We ran ωB97M-V/C-PCM//B3LYP-D4 on aq. HO2⁻ oxidation of SiH(SiH3)F-SiH3 (Si-Si bond, Si cluster model) (3 additional explicit water molecules, 1 M etchant, stepwise oxidation) (remark: this method missed its lab check; the change with temperature is unreliable; another of the molecules may react from a side branch more easily) and found that its log10 of the Eyring rate constant per bond (s⁻¹) at 80 °C and 1 M etchant is 8.2. When the Ge–H bond of the SiGe model cluster Ge(SiH3)3–H oxidized by aqueous H2O2 in the presence of F⁻ (3 additional explicit water molecules, 1 M preassociated etchant, single-step oxidation) is calculated with r²SCAN-D4/SMD//B3LYP-D4 (remark: this method missed its lab check; the change with temperature is unreliable; B3LYP-D4 and ωB97M-V disagree, so the saddle may be misplaced; ωB97M-V's barriers for Ge and SiGe are far above those from measured etch rates), the common logarithm of the transition-state theory (TST) rate per bond per second with 1 molar pre-associated etchant at 80 °C is -1.2. We ran PBE0-D3(BJ)/SMD//B3LYP-D4 on the aqueous cleavage of the Si-O bond of Si(CH3)2-O in the ring Si(CH3)2O(SiH2O)2 (a cluster model of a low-k organosilicate) by HF2⁻ (3 further explicit waters, etchant at 1 mol/L, associative path) (remark: this method missed its lab check; the change with temperature is unreliable) and found that its log10 of the Eyring rate constant per bond (s⁻¹) at 80 °C and 1 M etchant is -2.6. When the aqueous oxidation of the Si-H bond of Si(SiH3)F2-H (a cluster model of silicon) by H2O2 with HCl (stepwise oxidation mechanism, with 3 additional explicit waters, etchant as a preformed complex at 1 M) is calculated with ωB97M-V/C-PCM//B3LYP-D4 (remark: this method missed its lab check; the change with temperature is unreliable), the common logarithm of the transition-state theory (TST) rate per bond per second with 1 molar pre-associated etchant at 80 °C is -4.8. When the aqueous oxidation of the Si-Si bond of SiH(OSiH3)2-SiH3 (a cluster model of silicon's native oxide) by ClO⁻ (3 additional explicit water molecules, 1 M etchant, stepwise oxidation) is calculated with r²SCAN-D4/SMD//B3LYP-D4 (remark: this method missed its lab check; the change with temperature is unreliable; only the oxidant's O transfer was searched, and its Cl transfer may be much faster), the log10 of the Eyring rate constant per bond (s⁻¹) at 80 °C and 1 M etchant is 6.0. We ran PBE0-D3(BJ)/SMD//B3LYP-D4 on the cleavage of the Ga–N bond by HCl in water for the GaCl2(H2O)-NH2 cluster model of GaN (via initial addition of the incoming ligand to the metal, 1 M etchant as a preformed complex, 3 added explicit waters) (remark: this method missed its lab check; the change with temperature is unreliable; the metal has fewer neighbors than in many solids, so may react far more easily than its film; the metal may hold too few waters; ωB97M-V's barriers on metals are below measured ones) and found that its common logarithm of the transition-state theory (TST) rate per bond per second with 1 molar pre-associated etchant at 80 °C is 6.2. When the Sc-N bond cleavage of Sc(OH)F(H2O)-NHSc(OH)2(H2O) by aqueous H2O2 on a path conserving the O-O bond of H2O2, with Sc(OH)F(H2O)-NHSc(OH)2(H2O) a cluster model of ScN (microsolvated by 3 extra waters, 1 mol/L etchant, metal binds the entering ligand first) is calculated with ωB97M-V/C-PCM//B3LYP-D4 (remark: this method missed its lab check; the change with temperature is unreliable; the metal has fewer neighbors than in many solids, so may react far more easily than its film; the metal may hold too few waters; ωB97M-V's barriers on metals are below measured ones; forms with a further bridge, which can be much lower, were left out), the log10 of the Eyring rate constant per bond (s⁻¹) at 80 °C and 1 M etchant is 5.1. We ran PBE0-D3(BJ)/SMD//B3LYP-D4 on the aqueous cleavage of the Si-O bond of Si(OH)F2-OSiH3 (a cluster model of SiO2) by HF with H3PO4 (3 further explicit waters, etchant at 1 mol/L, its parts already together, associative path) (remark: this method missed its lab check; the change with temperature is unreliable) and found that its common logarithm of the transition-state theory (TST) rate per bond per second with 1 molar pre-associated etchant at 80 °C is 5.3 and its common logarithm of the transition-state theory (TST) rate per bond per second with 1 molar pre-associated etchant at 160 °C is 4.8.